r2SCAN+rVV10 predicts that the 119Sn Mössbauer spectrum of orthorhombic BaS3Sn (space group Pnma) has a tin isomer shift referenced to SnO2 or CaSnO3 of 1.16 mm/s, a quadrupole splitting ΔE_Q of Sn of 0.72 mm/s, a principal EFG component V_zz at the Sn site of -8.34 ×10²¹ V/m² and an EFG asymmetry (Sn) of 0.51.

DFT (r2SCAN) gives the 119Sn Mössbauer spectrum of Rh3PtSn (space group P-1) a tin isomer shift referenced to SnO2 or CaSnO3 of 1.35 mm/s, a quadrupole splitting ΔE_Q of Sn of 0.59 mm/s, a principal EFG component V_zz at the Sn site of 6.24 ×10²¹ V/m² and an EFG asymmetry (Sn) of 0.98.